Simulation summary

Crystal & Symmetry & System & Functional & Remark & Calculated bandgap energy [eV] & lab value \\
\hline
Sr2ZrSnO6 & I4/m & uniaxially strained by +1.6% along [001] & HSE06@PBE & - & 5.95 & - \\
YScAl2N4 & C2/m & - & PBE0 & - & 2.56 & - \\
Fe2CoNi & Pmmm & - & WC & - & 0.00 & - \\
HfTaNb2N4 & P2/m & under 10 GPa pressure & SCAN & - & 0.00 & - \\
AgTlTeO3 & Iba2 & +1.12% [100]/[010] shear strain & rev-vdW-DF2 & - & 2.04 & - \\
AuBiH4 & Cmmm & at 1.5 GPa & r²SCAN+D4 & - & 0.00 & - \\
ScAuH2F2 & R3m & - & DFT-LDA & - & 0.00 & - \\
Sr2PbHf3O9 & P4/mmm & under 4 GPa pressure & mBJ & - & 4.33 & - \\
InSb3Se2Te4 & - & ultrathin sheet & HSE06 hybrid DFT & - & 0.93 & - \\
Pb2BiNbO6 & Pmm2 & - & DFT (PBEsol) & - & 1.38 & - \\
In2Al2As2SbP & P1 & - & LAK & - & 1.07 & - \\
CaAl2SnO6 & R32 & - & vdW-DF-cx & - & 1.15 & - \\
W4SSe7 & P3m1 & - & DFT (PBEsol) & - & 0.70 & - \\
SnSiO4 & P2 & -1% biaxial strain in the (001) plane & HSE06@PBE & - & 4.41 & - \\
B3AlP4 & P-4m2 & - & GLLB-SC & - & 0.85 & - \\
MgCu4O5 & I-4 & - & DFT (PBE) & - & 0.00 & - \\
WMoO6 & P21 & uniaxially strained by +3% along [100] & HSE06@PBE & - & 2.81 & - \\
Sr3CuFe2O6 & P4/mmm & +0.75% uniaxial strain along [100] & DFT (PBE) & - & 0.00 & - \\
wurtzite AlN & P63mc & - & revPBE+D3(BJ) & - & 4.61 & band gap = 6.02 eV \\
Ti2PtPdSi4 & Pm & uniaxially strained by -2% along [010] & optB88-vdW & - & 0.00 & - \\
LuVS4 & I41/amd & - & RPBE & - & 0.64 & - \\
HfSiO4 & P2 & - & HSE06@PBE & - & 6.48 & HfSiO4 (amorphous): band gap = 6.0 eV \\
IrCoAl2 & P4/mmm & - & vdW-DF & - & 0.00 & - \\
Bi5Sb3 & R3m & uniaxially strained by -1.6% along [11-20] & HSE06 hybrid DFT & doubtful: the step to a band edge, which was taken from another method's bands, may not hold here & 0.00 & - \\